First-principles data

Task: estimate the DFT-HSE06 result for Na2YBiTe4 in P2/m.
Answer: calculated smallest direct gap 2.094 eV

Task: estimate the PET-OMat-S (machine-learned potential) result for orthorhombic LuCoC2 in Amm2, #38.
Answer: lowest optical phonon at the zone centre (negative if imaginary) 170.3 cm⁻¹